MoNb$_{2}$O$_{8}$ [Cmm2, orthorhombic], under an applied pressure of 2.5 GPa; MS-PBEl; reciprocal of the direction-averaged inverse hole effective mass: 2.284 mₑ
In$_{4}$CdP$_{4}$S [R3m, rhombohedral], under biaxial strain of +1% in the (0001) plane; DFT (r2SCAN); reciprocal of the direction-averaged inverse hole effective mass: 0.203 mₑ; strain energy: 2.090 meV/atom; avg. in-plane stress (+ = tension): 1.324 GPa
AgMg$_{2}$H$_{5}$ [Cmcm, orthorhombic]; vdW-DF2; reciprocal of the direction-averaged inverse hole effective mass: 0.653 mₑ
C$_{18}$H$_{14}$N$_{2}$S$_{4}$ [P2$_{1}$/c, monoclinic], under biaxial strain of -1% in the (100) plane; vdW-DF-C09 (remark: doubtful); reciprocal of the direction-averaged inverse hole effective mass: 4.059 mₑ
GeH$_{3}$BCl$_{5}$PSn [P2$_{1}$/m, monoclinic], under an applied pressure of 1 GPa; rVV10 (remark: doubtful); reciprocal of the direction-averaged inverse hole effective mass: 2.140 mₑ
HfZn$_{2}$GeO$_{6}$ [R3, rhombohedral]; DFT (r2SCAN) (remark: doubtful); reciprocal of the direction-averaged inverse hole effective mass: 3.771 mₑ
ZnCd$_{2}$SnSe$_{4}$ [P1, triclinic]; DFT-PBEsol; reciprocal of the direction-averaged inverse hole effective mass: 0.673 mₑ
Zn$_{5}$CdSSe$_{5}$ [P3m1, trigonal], -0.8% uniaxial deformation along [11-20]; DFT (r2SCAN); reciprocal of the direction-averaged inverse hole effective mass: 0.376 mₑ; strain energy: 0.381 meV/atom; longitudinal stress in uniaxial tension (+) or compression (−): -0.584 GPa
LiTaS3 [Pnma], +1% biaxial strain in the (010) plane; DFT (r2SCAN); reciprocal of the direction-averaged inverse hole effective mass: 1.036 mₑ
C$_{4}$H$_{5}$NO$_{3}$ [P2$_{1}$2$_{1}$2$_{1}$, orthorhombic]; rVV10 (remark: doubtful); reciprocal of the direction-averaged inverse hole effective mass: 7.508 mₑ
C$_{3}$H$_{3}$BrN$_{2}$O$_{3}$ [P2$_{1}$/m, monoclinic]; r2SCAN+rVV10 (remark: doubtful); reciprocal of the direction-averaged inverse hole effective mass: 2.682 mₑ
CdZn4Se5 [I-4m2]; DFT (r2SCAN); reciprocal of the direction-averaged inverse hole effective mass: 0.287 mₑ